First-principles data

r²SCAN on r²SCAN+rVV10 geometries gives a surface F atom (bonded to Al; 0.4 Å above the adsorbate-free surface's top heavy atom) beside intact adsorbed ClF3 on amorphous Al2O3 with 7.2 F per nm² (coverage 0.90 per nm²) (remark: one small patch, and a learned potential made the glass; the surface is metastable, as it has a lower form; partly dissociated, with a bond stretched by over 18%; a bond of the surface opens) a Bader charge of F (ground state) of -0.76 e and a Bader charge of F (with the core hole, counting its charge) of -0.01 e.
transition-state theory on rev-vdW-DF2//r²SCAN+rVV10 gives the reaction Mo(CO)6 → Mo(CO)5* + CO at a full inhibitor layer of butyl(dimethylamino)dimethylsilane (bound by SiMe2(nBu)(NMe2) + H* → SiC6H15* + C2H7N; 2.1 per nm²), less one molecule per cell, on amorphous SiO2 film surface with an areal OH density of 4.1/nm² (1.45 nm² periodic slab, gas held at 10 Pa) (remark: not checked against measurements; one patch of a glass that a learned potential made; the slab has a lower form; with estimated vibrations) a Arrhenius activation energy of the reaction from the adsorbed state (250 °C) of 1.39 eV, a log10 of the rate constant of the reaction from the adsorbed state in s⁻¹ (250 °C) of -1.0, a log10 of the reverse rate constant in s⁻¹ (250 °C) of 8.2, a Arrhenius activation energy of desorption of the gaseous product (250 °C) of 0.11 eV, a log10 of the rate constant of desorption of the gaseous product in s⁻¹ (250 °C) of 12.5 and a log10 of the reaction probability per collision (250 °C) of -14.0.
HSE06 on r²SCAN+rVV10 geometries predicts that an unsupported 6-cation-layer (001) slab cleaved from ferroelectric o-HfO2 (Pca21) (2 adsorbed H2O per face in a 26 Å² cell, negative face given 1 H⁺ taken from the positive face, polar direction c) (remark: not checked against measurements; rough, as the bare film leaves this phase) has an energy change from the bare film (per cell, taking up H2O, negative if favorable) of -4.831 eV.
transition-state theory on optB88-vdW//r²SCAN+rVV10 gives MoCl5 adsorbed on a full inhibitor layer of 1,2,4-triazole (bound by triazole → C2H2N3* + ½ H2; 5.6 per nm²) on clean TiN (100) facet (1.78 nm² of surface per supercell) (remark: not checked against measurements; its electronic state is in doubt; with estimated vibrations) a Arrhenius activation energy of molecular desorption (400 °C) of 1.35 eV, a log10 of the rate constant of molecular desorption in s⁻¹ (250 °C) of 6.3, a log10 of the rate constant of molecular desorption in s⁻¹ (400 °C) of 9.2 and a log10 of the rate constant of molecular desorption in s⁻¹ (550 °C) of 11.0.
transition-state theory on HSE06-D3(BJ)//r²SCAN+rVV10 gives the reaction O-H* + HfCp(NMe2)3 → O-Hf(C5H5)(NMe2)2* + HNMe2 (HfCp(NMe2)3 = (cyclopentadienyl)tris(dimethylamido)hafnium) on amorphous MoO3 with 4.1 × 10¹⁴ OH/cm² (model of Mo native oxide) (1.46 nm² periodic slab, gas held at 10 Pa) (remark: not checked against measurements; an upper limit; one patch of a glass that a learned potential made) a Arrhenius activation energy of desorption of the gaseous product (250 °C) of 0.56 eV and a log10 of the rate constant of desorption of the gaseous product in s⁻¹ (250 °C) of 12.7.
LAK on r²SCAN geometries predicts that an O atom (bonded to 1 In, 1 Ga and 2 Zn at 1.89 to 2.17 Å) in low-density amorphous structure of InGaZnO4 at 5.53 grams per cubic centimetre (quenched sample no. 3, free of defects) (remark: such values missed their lab check; a learned potential made the glass) has a quadrupole coupling C_Q of ¹⁷O of 2.39 MHz.
scalar-relativistic r²SCAN gives a pair of neutral Na and Ag atoms in vacuum (pair energy minus the sum of the isolated-atom energies, lowest state found) (remark: not checked against measurements) an interaction energy (1.8 Å apart) of 1.667 eV, an interaction energy (2 Å apart) of -0.163 eV and an interaction energy (2.2 Å apart) of -1.024 eV.
HSE06-D3(BJ)//r²SCAN+rVV10 gives the reaction SiH3CH3(g) → SiH2CH3* + H* (dissociative adsorption) at the two atoms of the upper terrace's last dimer (bare Si and bare Si) on clean Si(001)-2×1 with rebonded SB steps (4.73 nm² cell) (remark: not checked against measurements; the steps were kept buckled, though a level form with spins is lower in some methods) a reaction energy (from the separated reactants to the product) of -2.30 eV.
transition-state theory on rev-vdW-DF2//r²SCAN+rVV10 gives MoOF4 adsorbed on clean C54-TiSi2(001) (1.57 nm² of surface per supercell) (remark: not checked against measurements; a lower, reacted state exists; the slab has a lower form) a Arrhenius activation energy of molecular desorption (250 °C) of 2.37 eV, a log10 of the rate constant of molecular desorption in s⁻¹ (150 °C) of -11.7, a log10 of the rate constant of molecular desorption in s⁻¹ (250 °C) of -6.2, a log10 of the rate constant of molecular desorption in s⁻¹ (350 °C) of -2.6 and a log10 of the rate constant of molecular desorption in s⁻¹ (450 °C) of 0.0.
r²SCAN predicts that an O atom (bonded to 2 In and 2 Zn; to 1 In, 1 Ga and 1 Zn without the defect; 2.91 Å from the defect) at interstitial H (charge -1; as a hydroxyl; nearest metals Zn at 2.3 Å, Zn at 2.4 Å, Ga at 2.5 Å, Ga at 2.6 Å and In at 2.6 Å) in amorphous In-Ga-Zn-O (In:Ga:Zn = 3:1:1) (remark: not checked against measurements; a learned potential made the glass; it may ionize in a larger cell; metals trap two of the electrons, and in HSE06 such forms are almost never as stable as charge +1; without the cell's charged background, about 0.2 eV higher per unit of positive charge; with the core hole its sign may differ) has an initial-state O 1s binding-energy shift (relative to its element's mean in the defect-free film) of -0.40 eV and an initial-state O 1s binding-energy shift (relative to the same atom without the defect) of -0.78 eV.
DD-RSH-CAM predicts that a Ga atom occupying a Mo lattice site in 2H-MoS2 (remark: this method missed its lab check) has a highest stable charge of 0.00 e.
DD-PBE0 on r²SCAN+rVV10 geometries gives NaTaO3 in its perovskite form ((001) film, +3% epitaxial strain, Cc phase) (remark: not checked against measurements) a calculated band gap of 4.57 eV.